Simulation summary

crystal & symmetry & system & method & remark & result \\
\hline
monoclinic HfO$_{2}$ & #14 & defect pair of a substitutional W impurity at the Hf site and a native O interstitial, charge +1, spin 1/2, about C1 symmetry, nucleus: Hf with 8 O at 2.05 to 2.36 Å, 2.11 Å from the atom with the most spin & DD-PBE0 on HSE06 geometries & this charge is never the stable one & spin density integrated over the atom's Voronoi cell -0.015 electrons \\
Ge(111) covered by 1 ML F (one per top Ge atom) & - & etch step (*Ge)3GeF + H2O(g) → (*Ge)2GeF(OH) + *GeH (H2O breaking the Ge-Ge back bond), 1.25 nm² slab cell & r2SCAN+rVV10 & this method missed its lab check on barriers & E$_{a}$ from the adsorbed state 1.85 eV; ΔE$_{TS}$ (relative to the separated reactants) 1.28 eV; reverse reaction barrier 0.83 eV \\
theta-Al$_{2}$O$_{3}$ & - & defect pair of a substitutional Mg impurity at the Al site and a substitutional Si impurity at the Al site, charge 0, C1 symmetry, local vibrational mode: the only one, mainly a stretch of O-Si & DFT-r2SCAN & its lab check passed, but had no case like this; may lie within the host's longitudinal optical band & harmonic wavenumber 999 cm⁻¹; harmonic frequency with the defect's ²⁸Si replaced by ³⁰Si 987 cm⁻¹; harmonic vibrational frequency with ¹⁸O substituted for ¹⁶O at an O site 1.61 Å from the defect Si atom 973 cm⁻¹ \\
cubic Rh & #225 & cleavage fracture along a (111) sheet of H_i defects, hydrogen sheet concentration 8.0/nm², equivalent to 1 in every 2 primitive planar cells, neutral supercell, split at an interlayer distance of 2.19 Å and then relaxed, H on the exposed face & DFT-r2SCAN & - & H Bader charge -0.17 e; shortest H-Rh interatomic distance 1.82 Å; height of hydrogen relative to the outermost substrate atom 0.96 Å \\
Sn(C$_{2}$O$_{4}$)$_{2}$²⁻ (aq) & - & distorted seesaw, singlet, ligand bound by 4 carboxyl O; ligand, in any protonation state: oxalate & B3LYP-D4/C-PCM with no outer waters & - & zero-point energy 134.2 kJ/mol; tin coordination number (CN) 4 \\
zinc-blende AlAs & #216 & defect pair of a vacancy on the Al sublattice and a H interstitial, charge -2, C3v symmetry, local vibrational mode: the highest of 2, mainly a stretch of As-H & DFT-r2SCAN & - & H→D isotope shift of the defect's harmonic vibrational frequency -625.6 cm⁻¹; ν(H)/ν(D) (harmonic, H → D at the defect) 1.405 \\
an O vacancy near the interface of amorphous Al2O3 on ZnO(11-20) & - & 0.5 Å into the ZnO from interface 1, at a site bonded to 1 Al + 3 Zn & DFT-HSE06 & one site in one model; a metastable level; this method missed its lab check & (+2/+1) charge transition level above the VBM of ZnO 2.32 eV; depth of the (+2/+1) level below the ZnO conduction band minimum 0.20 eV; ε(+2/+1) − E$_{VBM}$, a-Al$_{2}$O$_{3}$ 2.05 eV; conduction band minimum of amorphous Al$_{2}$O$_{3}$ minus the (+2/+1) charge transition level 3.39 eV; (+1/0) charge transition level above the VBM of ZnO 1.93 eV; depth of the (+1/0) level below the ZnO conduction band minimum 0.60 eV \\
trigonal Pd$_{2}$Al$_{3}$ & #164 & defect pair of a N interstitial and a vacancy on the Al sublattice, vacancy on the 2d Al site, in a hole beside the vacant site & RPBE & not checked against measurements; a lower pair with a displaced host atom isn't counted; only metastable, as the same atoms are lower as a pair & relative formation energy of N (most stable site = 0) under extreme Pd-rich conditions, at which a native defect forms at no energy cost 1.81 eV; relative formation energy of N (most stable site = 0) under extreme Al-rich conditions, at which a native defect forms at no energy cost 2.96 eV; defect formation energy relative to the lowest-energy N site, with chemical potentials halfway between their extremes 2.22 eV \\
the reaction Al(CH3CH(CH2)CH3)3* → Al(CH3CH(CH2)CH3)2* + CH3CH(CH2)CH3* on Al/Ni-terminated NiAl(110) precovered with 1.8 dmap per nm² & - & 1.64 nm² cell, dmap: 1-dimethylamino-2-propoxide & harmonic transition-state theory on r2SCAN+rVV10//rev-vdW-DF2 & the same calculation in rev-vdW-DF2 missed its lab check on clean surfaces' barriers; the layer rearranges into a higher form than its reference, and a lower one may exist; the search may have missed a lower arrangement of the layer; any barrier to entering the layer is left out; may be too fast, as any rise to the separated fragments isn't counted & log₁₀ of the reaction probability per gas-surface collision at 300 °C, without blocking by the layer -6.6 \\
SiO$_{2}$/4H-SiC(1$\bar{1}$00) & - & O atom (bonded to 1 C at 1.18 Å; bonded to the added C; 2.0 Å into the amorphous SiO2 from the interface) at interstitial C (charge -1; spin moment 1 μB; 1.1 Å into the amorphous SiO2 from the interface) in a stack & PBEsol ΔSCF on HSE06 geometries & atoms' shifts narrowly missed their lab check; one small model of the interface; the mean of any spin-split line; includes a wider rearrangement of the stack; atoms move off their sites & change in the same atom's O 1s binding energy on introducing the defect -0.24 eV \\
cubic Ag & #225 & carbon interstitial at an edge dislocation with Burgers vector b = 1/2⟨110⟩, b = 1/2⟨110⟩, line direction ⟨112⟩, slip plane (111), defect spacing of 9.9 Å along the line & r2SCAN on PBEsol geometries & this method missed its lab check & dislocation binding energy E$_{b}$ (E$_{b}$ > 0 means attraction) 0.29 eV \\
cubic Y2O3 & Ia-3 & Ge on Y's site, charge 0, spin 1/2, on the Y site with 6 O at a mean 2.28 Å, about C3 symmetry, nucleus: Y with 6 O at 2.24 to 2.35 Å, 3.79 Å from the atom with the most spin, mean of 3 alike & DFT-HSE06 & this charge is never the stable one & spin density integrated over the atom's Voronoi cell 0.005 electrons; PAW-sphere s spin population of the atom 0.001 electrons; p-orbital spin population in the atom's PAW sphere 0.003 electrons; d-orbital spin population in the atom's PAW sphere 0.004 electrons; f-projected spin magnetization within the atom's PAW sphere 0.001 electrons \\
sulfur replacing one titanium atom 4.2 Å below the silicon-terminated (021) face of C49-TiSi$_{2}$ & - & setting a < c < b, S not retained on the lattice site & rev-vdW-DF2 & the real surface would probably be partly covered by its own adatoms & vertical offset of S above the highest atoms of the clean substrate -3.49 Å; off-center displacement of S 0.99 Å; d$_{min}$(S–Si) 2.20 Å; d$_{min}$(S–Ti) 2.54 Å; net Bader charge of S -1.30 e; greatest distance moved by a host atom 0.33 Å \\
polar Pca2₁ HfO$_{2}$ containing Gd on 6.25% of cation sites together with compensating O-site vacancies on 1.56% of O sites & - & Hf$_{30}$Gd$_{2}$O$_{63}$ SQS (one configuration), (001) film strained biaxially by 0%, collective polarization reversal, o-t-o path & r2SCAN+rVV10 & 4f levels left out & volume per cation at the transition state 33.56 Å3; calculated electronic band gap (at the transition state) 4.14 eV \\
initially bare Si0.5Ge0.5(100), with buckled dimers (p(2×2)), after adsorbing 4.9 Cl per nm² & - & removal of one surface atom as GeCl4(g), 1.23 nm² cell & rev-vdW-DF2//r2SCAN+rVV10 & not checked against measurements; an upper bound; one random arrangement of the alloy & E$_{removal}$ (easiest site found, any ligands from the surface) 6.10 eV \\
amorphous GaF3 & - & reaction Ga(Me2amd)2* + F* → Ga vacancy + GaF(Me2amd)2(g) (Me2amd = N,N'-dimethylacetamidinate) at a top Ga atom (originally bonded to 5 F), 1.39 nm² cell & ωB97M-V//r2SCAN+rVV10 & not checked against measurements; one site of one small amorphous model & desorption energy of the volatile etch product 3.76 eV \\
2H-WSe2 & P63/mmc & Re on W's site next to a vacancy of Se, 2H polytype, at the measured lattice, charge +1, atom: Re with 5 Se at 2.47 to 2.51 Å and 2 W at 3.07 Å, part of the defect & r2SCAN ΔSCF & such values missed their lab check, which had only other elements; the frozen core may make Re's shifts too large; less sure, as charge may have moved towards the hole & ΔE$_{B}$(Re 4f) relative to Re_W (q = +1) -0.18 eV; final-state contribution to the Re 4f core-level shift relative to Re on the W site in charge state +1 -0.11 eV \\
reaction Al(CH3)2Cl* → Al(CH3)2* + Cl* on Al-terminated RuAl(100) precovered with 1.9 tmm per nm² & - & 1.07 nm² cell, tmm: trimethylenemethane & RPBE//rev-vdW-DF2 & the barrier may be too high, as the path starts above the reactants' lowest state; the program warned about an electronic state & transition-state energy relative to the adsorbed reactant 0.83 eV; transition-state level on the energy profile, with the gas-phase reactant as zero 0.32 eV; difference in gas-referenced transition-state energy between the covered and clean surfaces (covered − clean) 0.73 eV \\
IrF$_{6}$ adsorbed on the Ir(211) surface precovered with 7.3 × 10^14 CO/cm² & - & slab cell with a surface area of 1.09 nm² & RPBE//rev-vdW-DF2 & the same calculation in rev-vdW-DF2 missed its lab check on clean surfaces; the layer has a lower arrangement that the search missed & ΔE$_{ads}$ (negative for stable adsorption) -0.75 eV \\
polar orthorhombic (Pca21) HfO2 with Ag on 6.25% of the cation sites and compensating vacancies on 4.69% of the O sites & - & stress-free, one quasi-random Hf30Ag2O61 cell & DFT-r2SCAN & - & tr(ε^S)/3 (static, relative) 22.3; static dielectric constant along the long a axis at fixed strain 19.6; static relative permittivity ε$_{r}$ along the b axis at constant strain 22.4; ε$_{cc}$(0) at fixed strain, c being the polar axis 24.8 \\
gas-phase ion-pair formation e⁻ + SiCl3(hfac) → SiCl2(hfac)⁺ + Cl⁻ + e⁻ & - & hfac: hexafluoroacetylacetonato & PBE0-D3(BJ)//ωB97X-D3(BJ) & not checked against measurements & minimum energy thermochemically required for the reaction at 0 K 6.50 eV \\
AlF$_{3}$ & - & primary Al recoil, α-AlF$_{3}$, 6 F neighbours, 176-atom supercell at 0 K, PKA direction [-0.28 1 -0.72 -0.28], 24° from the closest bond direction, impact parameter 0.8 Å with the F atom 1.6 Å ahead, single trajectory at E$_{PKA}$ = 74 eV & HSE06 on r2SCAN geometries & not checked against measurements & max. PE over trajectory frames (perfect lattice taken as zero) 47.29 eV \\
wurtzite AlN & #186 & defect pair of a substitutional Sc impurity at the Al site and a H interstitial, charge 0, spin 1/2, about Cs symmetry, nucleus: N with 3 Al at 1.87 to 1.88 Å, 1 Sc at 2.11 Å and 1 H at 2.15 Å, 2.15 Å from the atom with the most spin & r2SCAN on HSE06 geometries & this charge is never the stable one & ¹⁴N nuclear quadrupole coupling constant -0.72 MHz; spin density integrated over the atom's Voronoi cell 0.067 electrons \\
3C-SiC & #216 & defect pair of a C antisite on the Si site and a substitutional N impurity at the C site, 3C polytype, charge +1, C3v symmetry, local vibrational mode: the only one, 2-fold degenerate & DFT-r2SCAN & may lie within the host's longitudinal optical band & harmonic wavenumber 993 cm⁻¹; harmonic vibrational wavenumber (fewer displacements, as in the comparison of functionals) 996 cm⁻¹ \\
zinc-blende GaAs & - & defect pair of a substitutional S impurity at the As site and a vacancy on the As sublattice, μ$_{tot}$(q = +1) = 1 μB, μ$_{tot}$(q = 0) = 0 μB & DFT-r2SCAN & one charge is never the lowest (negative U); such energies were too low in their lab check & vertical transition energy for radiative electron capture, initial charge state +1 0.49 eV; vertical photoionization energy for hole emission from charge state +1 0.47 eV \\
indium interstitial in amorphous Ta$_{3}$N$_{5}$ & - & charge state q = +3, arithmetic mean over cells & DD-PBE0 on r2SCAN geometries & not checked against measurements; a learned potential made the glass; a lower path may be missing & migration energy barrier to a distance of 10 Å, referenced to the lowest site 3.79 eV \\
antiferrodistortive SrTiO$_{3}$ & - & substitutional Tc impurity at the Ti site, charge -1, spin 1, about C2h symmetry, nucleus: Tc with 6 O at 1.98 to 2.02 Å, part of the defect and with the most spin & DFT-HSE06 & transition-metal guests' couplings missed their lab check; some of the distortion may be the host's own; the orbital term is left out, and may be large & smallest-magnitude principal value of the ⁹⁹Tc hyperfine tensor -296 MHz; intermediate-magnitude principal value of the ⁹⁹Tc hyperfine tensor -427 MHz; largest-magnitude principal value of the ⁹⁹Tc hyperfine tensor -427 MHz; core spin-polarization term in the contact hyperfine coupling of technetium-99 -84.0 MHz \\
the reaction BH3* → BH2* + H* on Mo(321) precovered with 6.3 I per nm² & - & 1.11 nm² cell & harmonic transition-state theory on optB88-vdW//rev-vdW-DF2 & the same calculation in rev-vdW-DF2 missed its lab check on clean surfaces' barriers; any barrier to entering the layer is left out & log₁₀ of the reaction probability per gas-surface collision at 300 °C, without blocking by the layer 0.0 \\
pristine Cu(100) & - & Br atom (bonded to 4 Cu of the surface) of reacted HBr (split into Br (on Cu) and H (on Cu)), at a coverage of 0.99/nm² & r2SCAN ΔSCF on r2SCAN+rVV10 geometries & not checked against measurements; other products may be lower & Br 3d5/2 binding energy shift relative to Br bonded to H in gas-phase HBr (work function of the adsorbate-free surface added) -3.61 eV; Br 3d5/2 BE shift, initial-state part (adsorbate-free surface WF added, reference: Br bonded to H in gas-phase HBr) 0.38 eV; electronic relaxation part of the work-function-corrected bromine 3d5/2 XPS shift vs. Br attached to H in HBr vapour (Φ of the adsorbate-free surface added) -3.99 eV \\
Ru(0001) with one hcp-bound O atom per four top-layer Ru atoms (2×2 periodicity) & - & C atom (in C2H5Zn; bonded to 2 H, C and Zn) of reacted ZnEt2 (split into C2H5Zn (on Ru) and C2H5 (on Ru)), at a coverage of 0.57/nm² & RPBE ΔSCF on r2SCAN+rVV10 geometries & not checked against measurements; other products may be lower & core-level C 1s binding-energy shift (relative to C bonded to 2 H, C and Zn in gaseous ZnEt2, after adding the adsorbate-free surface's work function) -1.22 eV \\
ZrSiO4 & I41/amd & vacancy of O next to interstitial H, charge -3, atom: Zr with 1 H at 1.89 Å, 6 O at 2.22 to 2.75 Å, 1 Si at 2.58 Å and 1 Zr at 3.07 Å, 1.5 Å from the defect & r2SCAN ΔSCF & such values missed their lab check, which had only other elements & Zr 3d core-level shift relative to the perfect crystal -4.48 eV; initial-state component of the zirconium 3d XPS chemical shift, referenced to the defect-free host -3.51 eV; final-state contribution to the Zr 3d core-level shift relative to the perfect crystal -0.97 eV \\
amorphous phase of In-Ga-Zn-O with 1:1:4 cation stoichiometry & - & O atom (bonded to 1 Ga and 2 Zn; 2.55 Å from the defect) at interstitial H (charge -1; as H on metal; nearest metals Zn at 1.8 Å, Ga at 1.8 Å, Zn at 2.2 Å, Zn at 2.5 Å and Zn at 2.7 Å) & DFT-r2SCAN & not checked against measurements; a learned potential made the glass; usually not the lowest form at this charge; without the cell's charged background, about 0.2 eV higher per unit of positive charge; with the core hole its sign may differ & O 1s binding energy shift without final-state effects, relative to the O average in the defect-free film -0.25 eV; ΔE$_{B}$(O 1s, initial state) with respect to the same site in the defect-free cell -0.21 eV \\